First-principles data

When a monoclinic Nb6C5(11-1)/cubic LaAlO3(110) Schottky contact is calculated with r²SCAN+rVV10 with HSE06 band edges (remark: this method failed a lab check: a barrier's change between two metals on one substrate), the electron barrier is 0.619 eV and the hole barrier is 4.25 eV.